Within optB86b-vdW on r2SCAN geometries, Mo diffusing by the vacancy mechanism in HfN (Fm3̄m) (substituting for Hf, as a complex with a vacant Hf site) (remark: not checked against measurements; activation energies built on it missed their lab check) is found to have an activation energy for migration in three dimensions of 4.35 eV and an energy of the highest solute–vacancy exchange transition state above the lowest-energy solute–vacancy pair of 4.35 eV.
Ti diffusing by the vacancy mechanism in RuAl (Pm3̄m) (substituting for Al, as a complex with a vacant Al site) was studied in PBEsol on r2SCAN geometries (remark: not checked against measurements; activation energies built on it missed their lab check), where its activation energy for migration in three dimensions equals 3.33 eV and its energy of the highest solute–vacancy exchange transition state above the lowest-energy solute–vacancy pair equals 3.33 eV.
Cu hopping between interstitial positions in Ta₂N (P3̄1m) was studied in HSE06 on r2SCAN geometries (remark: not checked against measurements; a hybrid on so coarse a k-mesh is unreliable in a metal), where its migration barrier within the (001) plane equals 1.83 eV.
Ag diffusing by the vacancy mechanism in MoSi₂ (I4/mmm) (substituting for Si, as a complex with a vacant Si site) was studied in PBEsol on r2SCAN geometries (remark: not checked against measurements; activation energies built on it missed their lab check), where its migration barrier within the (001) plane equals 0.64 eV, its upper bound on the migration barrier for three-dimensional diffusion equals 1.77 eV and its energy of the highest solute–vacancy exchange transition state above the lowest-energy solute–vacancy pair equals 0.15 eV.